{"compound": "a free-standing (111) film of 6 cation layers cut from polar orthorhombic (Pca21) Hf0.5Zr0.5O2", "system": "polar axis c, Hf and Zr in alternate planes, with 1 × (OH⁻ added on the positive face and H⁺ added on the negative face), doped with 1 Ge for Hf per 45 Å² cell, dopants in the middle layers", "method": "LDA on r²SCAN+rVV10 geometries", "remark": "not checked against measurements", "Ge dissolution energy from rutile-phase GeO2, with monoclinic HfO2 as by-product [eV per Ge]": 1.130}
{"compound": "amorphous 1:4:1 indium-gallium-zinc oxide", "system": "O atom (bonded to 3 Ga; 3.94 Å from the defect) at interstitial H (charge +1; as a hydroxyl; nearest metals Ga at 2.5 Å, Ga at 2.6 Å, Ga at 2.6 Å, Ga at 3.1 Å and Ga at 3.2 Å)", "method": "r2SCAN meta-GGA", "remark": "such values missed their lab check; a learned potential made the glass", "¹⁷O quadrupolar coupling constant C_Q [MHz]": 4.71, "electric-field-gradient (EFG) asymmetry η": 0.19}